First-principles data

Q: What does rev-vdW-DF2 give for CH3C adsorbed on Al/Ru-terminated RuAl(110)?
A: The shortest C–Ru bond length between adsorbate and surface is 1.94 Å, the shortest C–Al bond length between adsorbate and surface is 2.49 Å, the intra-adsorbate C–C bond length is 1.50 Å and the d_C–H of the adsorbed species is 1.10 Å.